[scalar-relativistic LDA] an isolated pair of neutral Na and Al atoms, lowest electronic state found, relative to the separate atoms (remark: not checked against measurements): interatomic potential at 0.35 Å = 957.2 eV, interatomic potential at 0.4 Å = 685.2 eV, interatomic potential at 0.45 Å = 509.7 eV, interatomic potential at 0.5 Å = 393.7 eV, interatomic potential at 0.6 Å = 257.5 eV, interatomic potential at 0.7 Å = 155.3 eV
[RPBE//rev-vdW-DF2] reaction AlI* → Al* + I* on Al-terminated γ-TiAl(110) (remark: may include the slab's own magnetism; the top lies below the separated reactants or products): forward activation barrier from the adsorbed reactant = 0.83 eV, E_TS − E(gas-phase reactant) = -1.28 eV
[ωB97X-D3(BJ)] gaseous Ga(NMe2), name: (dimethylamido)gallium: zero-point vibrational energy = 2.216 eV
[transition-state theory on r²SCAN+rVV10] clean (110) surface of tungsten, reaction Hf(NO3)4 → HfN4O12* (with its ring open) at a full inhibitor layer of acetic acid (bound by AcOH → C2H3O2* + ½ H2; 7.4 per nm²), cell footprint 1.48 nm², gas pressure set to 10 Pa (remark: not checked against measurements; a higher saddle may lie on the way; an unconfirmed saddle; its electronic state is in doubt; other bonds change too; the adsorbed precursor is ionized, so this holds only at about one per cell; the inhibitors move aside, over an unknown barrier; with estimated vibrations): log10 of the site-normalized net reaction rate in s⁻¹ at 150 °C, with competing channels neglected = 4.1, log10 of the site-normalized net reaction rate in s⁻¹ at 250 °C, with competing channels neglected = 4.0, log10 of the site-normalized net reaction rate in s⁻¹ at 350 °C, with competing channels neglected = 4.0
[binary-encounter-Bethe (BEB) theory on Hartree-Fock orbitals with an ωB97M-V threshold] gaseous ZrOBr2, name: dibromooxozirconium (remark: not checked against measurements; Hartree-Fock's electronic state may differ from DFT's): k_iz (Maxwellian, T_e = 2 eV) = 2.7e-16 m³/s, k_iz (Maxwellian, T_e = 3 eV) = 2.6e-15 m³/s, k_iz (Maxwellian, T_e = 5 eV) = 1.8e-14 m³/s, k_iz (Maxwellian, T_e = 10 eV) = 9.4e-14 m³/s
[CCSD(T)//ωB97X-D3(BJ)] gas-phase DI process e⁻ + IrF₃(OH) → 2e⁻ + IrF₃⁺ + OH (remark: not checked against measurements; includes a large, rough spin-orbit shift; a ground state's spin is unsure): thermodynamic threshold (T = 0 K) = 14.05 eV
[transition-state theory on optB88-vdW//r²SCAN+rVV10] clean (111) surface of copper, tricarbonyl(2,3-dimethylbutadiene)ruthenium adsorbed on a full inhibitor layer of butylphosphonic acid (bound by BuPO3H2 → PC4H10O3* + ½ H2; 5.4 per nm²), less one molecule per cell,, cell footprint 1.48 nm², gas pressure set to 10 Pa (remark: not checked against measurements; the reference layer relaxed to a lower form; with estimated vibrations): log10(equilibrium coverage) of the molecularly adsorbed species at 250 °C, as a fraction of sites and with reactions neglected = -9.3
[scalar-relativistic r²SCAN] Kr–Sr pair (neutral atoms, isolated), energetically lowest electronic state obtained: energy of the HOMO with the atoms 0.3 Å apart = -1.87 eV, energy of the HOMO with the atoms 0.35 Å apart = -4.56 eV, energy of the HOMO with the atoms 0.4 Å apart = -4.44 eV, energy of the HOMO with the atoms 0.45 Å apart = -4.06 eV, energy of the HOMO with the atoms 0.5 Å apart = -3.45 eV, energy of the HOMO with the atoms 0.6 Å apart = -4.36 eV
[transition-state theory on r²SCAN+rVV10] hydrogenated amorphous silicon-carbon alloy (a-SiC:H) with 42 at.% H (model composition Si₄₀C₄₄H₆₀), reaction Si-Si + H2O → Si-OH + H-Si of one molecule with one Si-Si bond, at one 2.49 Å bond picked for a low product, with the attacked Si bonded to 1 H, 2 C and 1 Si, and the leaving Si to 3 C and 1 Si at angles of 98°, 107° and 135° to the bond (remark: not checked against measurements; the glass is a bond-switching model; may be several orders of magnitude too high; no tunnelling or back reaction): log10(k/s⁻¹) at 25 °C, with the molecule already next to the bond = -20.4, log10 of the reaction rate per bond in s⁻¹ at 25 °C, in equilibrium with the gas at 1 bar = -23.8
[r²SCAN + Boltzmann transport with a constant mean free path] Cr₂Ti [Fd3̄m, cubic], r2SCAN lattice parameters and atomic positions (remark: not checked against measurements): transverse orbital magnetoresistance Δρ/ρ at Bλ = 100 T nm (averaged over three axes) = 0.60 %, transverse orbital magnetoresistance Δρ/ρ at Bλ = 1000 T nm (averaged over three axes) = 23 %, relative resistivity change from orbital motion in a longitudinal magnetic field, averaged over three axes at Bℓ = 100 T nm = 0.091 %, relative resistivity change from orbital motion in a longitudinal magnetic field, averaged over three axes at Bℓ = 1000 T nm = 3.6 %
[B3LYP-D4/C-PCM] second intermediate in the aqueous oxidation of the Ge-Si bond of Ge(SiH3)(OH)2-SiH3 (a cluster model of SiGe) by H2O2 with F⁻, 3 further explicit waters, etchant at 1 mol/L, its parts already together, multistep oxidation; at this point: with the bond broken and nothing in its place: Ge–Si distance to the leaving group = 5.203 Å
[scalar-relativistic r²SCAN] an isolated pair of neutral O and As atoms, lowest electronic state found, spin-unrestricted: total spin squared ⟨S²⟩ at an interatomic distance of 0.15 Å = 3.75, total spin squared ⟨S²⟩ at an interatomic distance of 0.2 Å = 3.75, total spin squared ⟨S²⟩ at an interatomic distance of 0.25 Å = 0.76, total spin squared ⟨S²⟩ at an interatomic distance of 0.3 Å = 0.75, total spin squared ⟨S²⟩ at an interatomic distance of 0.35 Å = 0.75, total spin squared ⟨S²⟩ at an interatomic distance of 0.4 Å = 0.75
[BEEF-vdW on rev-vdW-DF2 geometries] pristine (110) facet of Mo, ordered monolayer of the amine C6H7N (R-NH2 → RNH2*, R = phenyl), surface density 3.58 molecules per nm², 1 in each cell (remark: this kind of calculation missed its lab check; such changes were mostly too negative): work function change upon coating = -1.59 eV
[harmonic transition-state theory on rev-vdW-DF2] loss of a C atom from CCHCHCCHO* to the Ir(111) surface, leaving CHCHCCHO* + C* (remark: this method missed its lab check on barriers): base-10 logarithm of the forward reaction rate constant in s⁻¹ at 200 °C = 0.0, base-10 logarithm of the forward reaction rate constant in s⁻¹ at 300 °C = 2.3, base-10 logarithm of the forward reaction rate constant in s⁻¹ at 400 °C = 4.0, log10 k_b (s⁻¹ per site, unit coverages) at 300 °C = 3.0
[hybrid DFT (HSE06)] monoclinic ZrO2 [P21/c], La on Zr's site, charge 0, spin 1/2, about C1 symmetry, nucleus: La with 7 O at 2.25 to 2.44 Å, part of the defect, 2.37 Å from the atom with the most spin (remark: a lower, rearranged state exists; the isotropic part lacks core polarization): A_iso(¹³⁹La) = 123 MHz, lanthanum-139 axial hyperfine parameter b (with A∥ = a + 2b) = 38.9 MHz
[binary-encounter-Bethe (BEB) theory on Hartree-Fock orbitals with an ωB97M-V threshold] gaseous AlCl2(NC4H8), name: dichloro(pyrrolidino)aluminium (remark: not checked against measurements): total ionisation cross section σ_ion for 10 eV electrons = 0.202 Å², total ionisation cross section σ_ion for 12 eV electrons = 0.525 Å², total ionisation cross section σ_ion for 15 eV electrons = 2.29 Å², total ionisation cross section σ_ion for 20 eV electrons = 6.85 Å², total ionisation cross section σ_ion for 30 eV electrons = 13.5 Å², total ionisation cross section σ_ion for 50 eV electrons = 19.0 Å²